Calculated properties

[GGA-PBEsol] rutile-type IrO2, (100) face, thickness t = 6.7 Å: average DOS within approximately ±0.2 eV of the Fermi level = 0.783 states/eV per atom